Crystal	Case	Method	Remark	S 2p3/2 BE shift (reference: S attached to C in COS vapor) [eV]	S 2p3/2 CLS in the initial-state approximation, relative to S bonded to C in isolated COS molecules [eV]	Core-hole screening part of the S 2p3/2 CLS relative to S bonded to C in an isolated COS molecule [eV]
α-cristobalite SiO2(101) surface with 2.4 OSi(CH3)3 and 2.4 OH groups per nm²	S atom (in COS; bonded to C) of reacted COS (turned into C2H3OS (with CH3 from the slab, on Si)), θ = 0.61 nm⁻²	r2SCAN ΔSCF on r2SCAN+rVV10 geometries	not checked against measurements; one of several forms of this termination; other products may be lower	-3.55	-1.99	-1.56